compound	space group	case	functional	remark	result
amorphous In-Ga-Zn oxide (In:Ga:Zn = 1:3:2)	-	Zn atom (bonded to 5 O and 1 H; to 5 O without the defect; 1.98 Å from the defect) at interstitial H (charge -1; as H on metal; nearest metals In at 1.8 Å, Zn at 2.0 Å, In at 2.8 Å, Ga at 2.9 Å and Zn at 3.2 Å)	r²SCAN	such values missed their lab check; a learned potential made the glass; usually not the lowest form at this charge	⁶⁷Zn quadrupole coupling C_Q (eQV_zz/h) -15.2 MHz; quadrupolar asymmetry parameter ηQ 0.75
aqueous cleavage of the Si-H bond of Si(OSiH3)3-H (a cluster model of silicon's native oxide) by OH⁻ with N(CH3)4⁺	-	3 additional explicit water molecules, 1 M preassociated etchant, associative pathway	r²SCAN-D4/SMD//B3LYP-D4	this method missed its lab check	relative free energy of the product complex (PC) at 25 °C, with the sum of the isolated reactants set to zero -104.4 kJ mol⁻¹
CH₃CH(CH₂)OH* dissociation to CH₃C(CH₂)OH* + H* at the (111) surface of copper	-	-	rev-vdW-DF2	not checked against measurements	reaction energy E_rxn, non-interacting separate adsorbates -0.09 eV
W_Mo at the (112)[11̄0] symmetric tilt grain boundary in C11b MoSi₂	-	one solute per 0.82 nm² of boundary area	RPBE	not checked against measurements	change in ideal work of separation per segregant atom, Rice-Wang thermodynamic model, segregant at its most favourable site on either fracture surface (negative if embrittling) 0.04 eV
AsIn	-	Ge-for-As substitution (Ge_As), charge state -1, free-carrier scattering neglected, defect concentration 1 × 10²⁰ cm⁻³	r²SCAN + T-matrix and Boltzmann transport	this method missed its lab check on dopants that give free carriers; the change in the bonds probably reaches beyond the atoms calculated; the host's gap nearly or wholly closes in this functional	average mass-only phonon-defect scattering rate at 0.5 THz 2.5e-05 ns⁻¹; average mass-only phonon-defect scattering rate at 1 THz 0.00065 ns⁻¹; average mass-only phonon-defect scattering rate at 1.5 THz 0.0099 ns⁻¹; average mass-only phonon-defect scattering rate at 2 THz 0.0078 ns⁻¹
Ni₂Si₂Zr	I4/mmm, no. 139	-	TASK	not checked against measurements	G/A (ballistic) across (001) 0.907 ×10¹⁵ S/m²; G/A (ballistic) across (100) 0.691 ×10¹⁵ S/m²; G/A (ballistic) across (110) 0.662 ×10¹⁵ S/m²; G/A (ballistic) across (101) 0.741 ×10¹⁵ S/m²; G/A (ballistic) across (111) 0.675 ×10¹⁵ S/m²; ballistic conductance per area, mean over all planes 0.770 ×10¹⁵ S/m²
CH₂C(CH₂)N_ads → CH₂CN_ads + CH₂_ads on the Ni/Si-terminated (111) face of NiSi (areal density of preadsorbed Si = 13.0 nm⁻²)	-	slab area 1.16 × 10⁻¹⁴ cm² per cell	rev-vdW-DF2	not checked against measurements	reaction energy E_rxn, non-interacting separate adsorbates 0.14 eV
aqueous cleavage of the Si-O bond of Si(CH2Cl)(OH)2-OSiH3 (a cluster model of a low-k film or a silane's monolayer) by HF2⁻	-	3 additional explicit water molecules, 1 M etchant, associative mechanism	ωB97M-V/SMD//B3LYP-D4	this method missed its lab check	E_elec(RC) rel. to isolated reactants -50.8 kJ mol⁻¹; electronic energy of the first transition state (Si–F bond formation with hydrogen transfer) with respect to the isolated reactants -16.9 kJ mol⁻¹; electronic energy of the adduct intermediate relative to the separated reactants -41.7 kJ mol⁻¹; electronic energy of the second transition state (Si–O bond breaking with hydrogen transfer) with respect to the isolated reactants -25.5 kJ mol⁻¹; ΔE_elec of the product complex vs. separated reactants -53.1 kJ mol⁻¹
Si(CH₃)₂ on Co(0001)	-	-	r²SCAN+rVV10//rev-vdW-DF2	the same calculation in rev-vdW-DF2 missed its lab check	formation energy w.r.t. CH₄(g) + SiH₄(g) + H₂(g) -0.48 eV
amorphous multicomponent oxide with In, Ga and Zn cations in a mole ratio of 10:1:1	-	In atom (with a share of the trapped electrons; neighbours O at 2.11, 2.15, 2.16 and 2.16 Å; nearest metal In at 3.05 Å; 1.97 Å from the defect) at an O vacancy (charge 0; the missing O was bonded to 4 In; nearest metals In at 2.0 Å, In at 2.0 Å, In at 2.5 Å, In at 3.0 Å and Zn at 3.4 Å)	r²SCAN ΔSCF	not checked against measurements; a learned potential made the glass; it may ionize in a larger cell	indium 3d core-level binding energy minus its mean value in the film without defects -0.52 eV
w-Al₀.₇₅Sc₀.₂₅N:Ga with Ga at 16.7% of cation sites	-	zero stress, one Al₂₈Sc₁₂Ga₈N₄₈ special quasirandom structure (SQS)	r²SCAN+rVV10	-	mean Bader net atomic charge on aluminum 2.50 e; mean Bader net atomic charge on gallium 1.65 e; mean Bader net atomic charge on scandium 1.89 e; mean Bader net atomic charge on nitrogen -2.20 e
CaBe2Ge2-type Pd₂Sb₂Sr	-	after r2SCAN structural relaxation	r²SCAN + SOC + Boltzmann transport with a constant mean free path	the same calculation in r2SCAN missed its lab check; so anisotropic that a polycrystal's value can lie far from the mean	ordinary RH at 295 K (H ∥ a, low-field limit, negative if electron-like) 1.64 ×10⁻¹⁰ m³/C; low-field ordinary Hall coefficient RH at 295 K for B ∥ c -1.81 ×10⁻¹⁰ m³/C; ordinary Hall coefficient R0 in the weak-field limit at 295 K, averaged over directions (negative for electron-like carriers) 0.491 ×10⁻¹⁰ m³/C
amorphous HfO₂ with 6.7 OH/nm²	-	reaction [C4H4N]* + HfCl4 → Cl* + [C4H4N]HfCl3 at a full inhibitor layer of pyrrole (bound by pyrrole + OH* → C4H4N* + H2O; 3.3 per nm²), less one molecule per cell,, 1.19 nm² of surface per supercell	r²SCAN+rVV10	not checked against measurements; from a constrained structure, not a true saddle; one patch of a glass that a learned potential made; the products lie above the transition state	TS energy relative to separated reactants -0.93 eV
bare TiN(100)	-	(2,4-dimethylpentadienyl)(ethylcyclopentadienyl)ruthenium adsorbed on a full inhibitor layer of butylphosphonic acid (bound by BuPO3H2 → PC4H10O3* + ½ H2; 5.6 per nm²), less one molecule per cell,, 1.78 nm² cell	transition-state theory on optB88-vdW//r²SCAN+rVV10	not checked against measurements; with estimated vibrations	log10 of the rate constant for non-dissociative desorption in s⁻¹ at 150 °C 9.2; log10 of the rate constant for non-dissociative desorption in s⁻¹ at 250 °C 11.1; log10 of the rate constant for non-dissociative desorption in s⁻¹ at 350 °C 12.3
c-In₂O₃	-	Mg-for-In substitution neighboring a vacant In site (Mg_In–Va_In), charge -1, spin 1/2, on the In site with 6 O at a mean 2.18 Å and the In site with 6 O at a mean 2.19 Å, about C1 symmetry, nucleus: In with 6 O at 2.09 to 2.49 Å, 3.33 Å from the atom with the most spin	HSE	-	indium-115 quadrupole coupling constant eQV_zz/h 312 MHz; electric field gradient asymmetry parameter 0.28; spin-up minus spin-down electron count in the atom's Voronoi cell -0.001 electrons; PAW-sphere s spin population of the atom -0.001 electrons; spin-up minus spin-down p occupation in the atom's PAW sphere -0.001 electrons; integrated d spin density inside the atomic PAW sphere 0.001 electrons
bare (110)-oriented molybdenum surface	-	ordered monolayer of the carboxylic acid C12H24O2 (R-COOH → RCOO* + ½ H2, R = undecyl)	rev-vdW-DF2	not checked against measurements; a small difference, which magnifies errors; at one density or more, a carboxylate has bent over, and binds through its carbon too	incremental reaction energy per added molecule (3.58 → 4.09 nm⁻², negative if exothermic) -2.6 eV; incremental reaction energy per added molecule (4.09 → 4.77 nm⁻², negative if exothermic) -3.2 eV
single Zn adatom on free-standing graphene with a divacancy whose reconstruction gives three five-membered and three seven-membered rings	-	-	r²SCAN+rVV10	this method missed its lab check	binding strength at the deepest site, measured from the isolated atom (positive if bound) 0.15 eV; energy of the transition state for crossing the sheet, with the free atom as zero 4.51 eV; formation energy at the most stable site, referenced to bulk Zn 1.53 eV; energy change on moving one Zn atom from the bulk to the transition state for crossing the sheet 6.20 eV; ΔE_min (ref. adatom on pristine sheet) -0.01 eV; energy of the penetration transition state referenced to the adatom on the pristine sheet 4.66 eV
Rh(CH₂CHCH₂)₃* + O* → Rh(CH₂CHCH₂)₂(CH₂CHCH)* + OH* on Rh(111) (10.2 O/nm² precoverage)	-	slab area 1.57 × 10⁻¹⁴ cm² per cell	rev-vdW-DF2	this method missed its lab check on clean surfaces' barriers	activation energy relative to the separately adsorbed reactants 1.61 eV
the gas-phase reaction Mo(CO)5 + Si(OH)(NH2)3 → MoH(OSi(NH2)3)(CO)5	-	second reactant: a molecular model of a silanol on nitride; surface modeled: silicon nitride	r²SCAN-D4//ωB97X-D3(BJ)	not checked against measurements	activation enthalpy at 298 K relative to the separated reactants on the singlet surface 70.0 kJ mol⁻¹
second transition state (TS2) in the mechanism by which H₃PO₄ cleaves the Ga–As bond of Ga(OH)₂(H₂O)-AsH₂ (a cluster representing GaAs) in water	-	1 further explicit water, etchant at 1 mol/L, a path on which the metal first binds the new group; at this point: 2 H transfers	B3LYP-D4/C-PCM	-	r(Ga–As_leaving) 2.439 angstrom; imaginary-mode frequency νi (magnitude) 1073 cm^-1
silicon (100) surface, 2×1 dimer reconstruction, with one hydrogen atom on each dimer atom	-	reaction Si-H* + RuCp2 → Si-Ru(C5H5)* + CpH (RuCp2 = bis(cyclopentadienyl)ruthenium), at a gas pressure of 10 Pa, in a 1.18 nm² simulation cell	transition-state theory on r²SCAN+rVV10	not checked against measurements	Arrhenius activation energy for desorption of the gaseous product at 250 °C 0.55 eV; lg(A/s⁻¹), desorption of the gaseous product, T = 250 °C 18.1; base-10 logarithm of the product desorption rate constant in s⁻¹ at 250 °C 12.7
AsGa	-	H in an interstitial position neighboring H in an interstitial position (Hᵢ–Hᵢ), charge 0, Cs but nearly D2d symmetry, local vibrational mode: the 4th highest of 4, mainly a rattling of the whole H2 molecule	r²SCAN	-	mode kinetic energy fraction on the second of the defect's two H atoms 0.49; proportion of the vibrational mode's kinetic energy carried by one atom of the defect's hydrogen pair 0.49; angular deviation from ⟨100⟩ of the motion of the other atom of the defect's hydrogen pair 5 degrees
Si vacancy near the interface of HfO2/SiO2 on Si0.75Ge0.25(001) strained to Si	-	7.3 Å into the Si0.75Ge0.25 from interface 1, the upper (001) face of Si0.75Ge0.25 against SiO2, at a site bonded to 2 Ge + 2 Si	TASK	one site in one model; shallow levels aren't counted; a charge may be bound only by the small cell	charge state stable throughout the band gap of Si₀.₇₅Ge₀.₂₅ -4 e
clean Si(001)-2×1, with one Ga atom in the nearest like top site that isn't bonded to the site	-	reaction SiH4(g) → SiH3* + H* (dissociative adsorption) at the two atoms of one dimer (bare Si and bare Si), 2.36 nm² cell	transition-state theory on RPBE//r²SCAN+rVV10	r2SCAN+rVV10 missed its lab check on barriers	log10 r (r in s⁻¹ per free site), from the gas phase at 1 Torr and 400 °C -0.3; log10 r (r in s⁻¹ per free site), from the gas phase at 1 Torr and 600 °C 0.5; log10 r (r in s⁻¹ per free site), from the gas phase at 1 Torr and 800 °C 1.0; log10 r (r in s⁻¹ per free site), from the gas phase at 1 Torr and 1000 °C 1.4
Cr on free-standing pristine 1L h-BN under +6% biaxial strain (tensile)	-	-	RPBE on r²SCAN+rVV10 geometries	the same calculation in r2SCAN+rVV10 missed its lab check	binding strength at the deepest site, measured from the isolated atom (positive if bound) -0.07 eV; energy of the transition state for crossing the sheet, with the free atom as zero 4.25 eV
Cu2O(100) with 5.6 bridging OH per nm² (a model of copper's native oxide)	-	reaction Ru(PhEt)(Et-chd) → Ru(PhEt)* + Et-chd (Ru(PhEt)(Et-chd) = (1-ethyl-1,4-cyclohexadiene)(ethylbenzene)ruthenium), 1.43 nm² cell, gas at 10 Pa	transition-state theory on HSE06-D3(BJ)//r²SCAN+rVV10	r2SCAN+rVV10 missed its lab check on sticking probabilities; a higher saddle may lie on the way; a lower path may exist; with estimated vibrations	log10 of the fraction of impinging molecules that react at 250 °C -18.2
transition state in the aqueous cleavage of the Si-C bond of SiF-CH2 at a corner of the cage Si4(CH2)6, whose other corners bear H (a cluster model of SiC) by acid hydrolysis with H3O⁺	-	3 further explicit waters, etchant at 1 mol/L, direct path with no adduct; at this point: Si-O forms, Si-C breaks and 4 H transfers	B3LYP-D4/C-PCM	-	r(Si–C_leaving) 2.183 angstrom; imaginary-mode frequency νi (magnitude) 114 cm^-1; incipient Si–O bond length 3.147 angstrom; attack angle relative to the bond to the leaving group 157 degrees
elementary step SiBr₃I* + * → SiBr₂I* + Br* on TaSi₂(101̄2) with Si termination	-	-	optB88-vdW//rev-vdW-DF2	not checked against measurements	reaction energy E_rxn, non-interacting separate adsorbates -1.45 eV
gas-phase reaction AuMe(C2H4) → AuMe + C2H4	-	-	r²SCAN-D4//PBE0-D3(BJ)	this method missed its lab check	BDE_298 122.3 kJ mol⁻¹
amorphous Ta₂O₅ with 4.7 OH/nm²	-	reaction [C2H3O2]* + MoCl5 → Cl* + [C2H3O2]MoCl4* at a full inhibitor layer of acetic acid (bound by AcOH + OH* → C2H3O2* + H2O; 3.9 per nm²), less one molecule per cell,, 1.27 nm² of surface per supercell	r²SCAN+rVV10	not checked against measurements; in the adsorbed product the ligand only bridges to the surface; one patch of a glass that a learned potential made; other bonds change too; the slab has a lower form	ΔEr for forming the adsorbed products from the non-interacting reactants -1.46 eV
monoclinic HfO₂, space group P21/c, with Ce substituted on 6.25% of the cation sublattice	-	coherent with the (001) plane of the polar phase at -2% biaxial strain, in its own most stable orientation, one SQS supercell (Hf₃₀Ce₂O₆₄)	r²SCAN	not checked against measurements	one third of the trace of the static dielectric tensor at fixed strain 17.8; static relative permittivity perpendicular to the film plane, strain held fixed, long axis along the normal and twofold axis lying in the plane 15.5; direction-averaged optical permittivity 4.71; lowest principal static dielectric constant at constant strain 15.1; intermediate principal value of the clamped static dielectric tensor 18.7; largest principal static relative permittivity ε^S 19.6
neutral Rb atom interacting with a neutral Tl atom in vacuum	-	lowest electronic state found, interaction energy divided by the bare nuclear Coulomb repulsion	scalar-relativistic r²SCAN	not checked against measurements	screening function at an interatomic distance of 0.8 Å 0.0127; screening function at an interatomic distance of 0.9 Å 0.00887; screening function at an interatomic distance of 1 Å 0.00624